At the r2SCAN level, CoGaAsO [#129] shows a mean atoms-in-molecules (AIM) charge on Co of 0.11 e, a mean atoms-in-molecules (AIM) charge on Ga of 1.40 e, a mean atoms-in-molecules (AIM) charge on As of -0.20 e and a mean atoms-in-molecules (AIM) charge on O of -1.30 e.

At the r2SCAN level, Sr3PdPt8 [R-3m] shows a mean atoms-in-molecules (AIM) charge on Sr of 1.41 e, a mean atoms-in-molecules (AIM) charge on Pd of -0.37 e and a mean atoms-in-molecules (AIM) charge on Pt of -0.48 e.

According to r2SCAN+U, Ra2CrF6 [Cmce] has a mean atoms-in-molecules (AIM) charge on Ra of 1.76 e, a mean atoms-in-molecules (AIM) charge on Cr of 1.56 e and a mean atoms-in-molecules (AIM) charge on F of -0.85 e.

According to r2SCAN, KNa2MgH5 [#71] has a mean atoms-in-molecules (AIM) charge on K of 0.79 e, a mean atoms-in-molecules (AIM) charge on Na of 0.84 e, a mean atoms-in-molecules (AIM) charge on Mg of 1.65 e and a mean atoms-in-molecules (AIM) charge on H of -0.83 e.

At the r2SCAN level, Ni5Cu3 [#65] shows a mean atoms-in-molecules (AIM) charge on Ni of -0.02 e and a mean atoms-in-molecules (AIM) charge on Cu of 0.04 e.

At the r2SCAN level, Hg3O2(SO4) [P31] shows a mean atoms-in-molecules (AIM) charge on Hg of 1.13 e, a mean atoms-in-molecules (AIM) charge on S of 4.04 e and a mean atoms-in-molecules (AIM) charge on O of -1.24 e.

At the r2SCAN+rVV10 level, Cs2CaCe2Se6 [#12] shows a mean atoms-in-molecules (AIM) charge on Cs of 0.80 e, a mean atoms-in-molecules (AIM) charge on Ca of 1.50 e, a mean atoms-in-molecules (AIM) charge on Ce of 1.86 e and a mean atoms-in-molecules (AIM) charge on Se of -1.14 e.

At the r2SCAN+rVV10 level, Cs2Li2NpS4 [#12] shows a mean atoms-in-molecules (AIM) charge on Cs of 0.79 e, a mean atoms-in-molecules (AIM) charge on Li of 0.87 e, a mean atoms-in-molecules (AIM) charge on Np of 2.05 e and a mean atoms-in-molecules (AIM) charge on S of -1.34 e.

At the r2SCAN level, Ti2IrZn2 [#65] shows a mean atoms-in-molecules (AIM) charge on Ti of 1.31 e, a mean atoms-in-molecules (AIM) charge on Ir of -1.76 e and a mean atoms-in-molecules (AIM) charge on Zn of -0.43 e.

At the r2SCAN+rVV10 level, C32H30Fe2N4O2 [#2] shows a mean atoms-in-molecules (AIM) charge on N of -0.83 e, a mean atoms-in-molecules (AIM) charge on H of 0.07 e, a mean atoms-in-molecules (AIM) charge on Fe of 0.83 e, a mean atoms-in-molecules (AIM) charge on C of 0.06 e and a mean atoms-in-molecules (AIM) charge on O of -1.20 e.

At the r2SCAN level, Zn5Ga3 [#65] shows a mean atoms-in-molecules (AIM) charge on Zn of 0.05 e and a mean atoms-in-molecules (AIM) charge on Ga of -0.09 e.

According to r2SCAN+rVV10, V3O2Te4 [C2/m] has a mean atoms-in-molecules (AIM) charge on V of 1.49 e, a mean atoms-in-molecules (AIM) charge on O of -1.15 e and a mean atoms-in-molecules (AIM) charge on Te of -0.54 e.

At the r2SCAN level, Ca2Ni5Sb3 [#36] shows a mean atoms-in-molecules (AIM) charge on Ca of 1.36 e, a mean atoms-in-molecules (AIM) charge on Ni of -0.28 e and a mean atoms-in-molecules (AIM) charge on Sb of -0.44 e.

According to r2SCAN+U, NiSe2O5 (nickel(II) diselenite) [#60] has a mean atoms-in-molecules (AIM) charge on Ni of 1.42 e, a mean atoms-in-molecules (AIM) charge on Se of 2.10 e and a mean atoms-in-molecules (AIM) charge on O of -1.13 e.

At the r2SCAN level, orthorhombic dicalcium stannide shows a mean atoms-in-molecules (AIM) charge on Ca of 1.32 e and a mean atoms-in-molecules (AIM) charge on Sn of -2.65 e.

According to r2SCAN, double perovskite Sr2GdIrO6 has a mean atoms-in-molecules (AIM) charge on Sr of 1.62 e, a mean atoms-in-molecules (AIM) charge on Gd of 2.08 e, a mean atoms-in-molecules (AIM) charge on Ir of 2.05 e and a mean atoms-in-molecules (AIM) charge on O of -1.23 e.

According to r2SCAN+U, Co2Fe3Cr(PO4)6 [R3] has a mean atoms-in-molecules (AIM) charge on Co of 1.54 e, a mean atoms-in-molecules (AIM) charge on Fe of 2.07 e, a mean atoms-in-molecules (AIM) charge on Cr of 2.22 e, a mean atoms-in-molecules (AIM) charge on P of 3.90 e and a mean atoms-in-molecules (AIM) charge on O of -1.45 e.

According to r2SCAN, Ag3Se2 [#12] has a mean atoms-in-molecules (AIM) charge on Ag of 0.35 e and a mean atoms-in-molecules (AIM) charge on Se of -0.53 e.

According to r2SCAN, LiCu5F12 [#65] has a mean atoms-in-molecules (AIM) charge on Li of 0.92 e, a mean atoms-in-molecules (AIM) charge on Cu of 1.51 e and a mean atoms-in-molecules (AIM) charge on F of -0.71 e.

According to r2SCAN, BaNiRhSb2 [#119] has a mean atoms-in-molecules (AIM) charge on Ba of 1.31 e, a mean atoms-in-molecules (AIM) charge on Ni of -0.17 e, a mean atoms-in-molecules (AIM) charge on Rh of -0.68 e and a mean atoms-in-molecules (AIM) charge on Sb of -0.23 e.

According to r2SCAN+rVV10, Tl2Sn2S5 [#15] has a mean atoms-in-molecules (AIM) charge on Tl of 0.64 e, a mean atoms-in-molecules (AIM) charge on Sn of 1.62 e and a mean atoms-in-molecules (AIM) charge on S of -0.90 e.

At the r2SCAN+U+rVV10 level, Ag3Mn2Cl8 [#12] shows a mean atoms-in-molecules (AIM) charge on Ag of 0.70 e, a mean atoms-in-molecules (AIM) charge on Mn of 1.47 e and a mean atoms-in-molecules (AIM) charge on Cl of -0.63 e.

At the r2SCAN+U level, Ba2Cu7(AsO4)6 [P-1] shows a mean atoms-in-molecules (AIM) charge on Ba of 1.69 e, a mean atoms-in-molecules (AIM) charge on Cu of 1.28 e, a mean atoms-in-molecules (AIM) charge on As of 2.82 e and a mean atoms-in-molecules (AIM) charge on O of -1.22 e.

According to r2SCAN+rVV10, C10H12CdN4O4 [#2] has a mean atoms-in-molecules (AIM) charge on Cd of 1.39 e, a mean atoms-in-molecules (AIM) charge on C of 0.52 e, a mean atoms-in-molecules (AIM) charge on O of -1.28 e, a mean atoms-in-molecules (AIM) charge on N of -0.82 e and a mean atoms-in-molecules (AIM) charge on H of 0.15 e.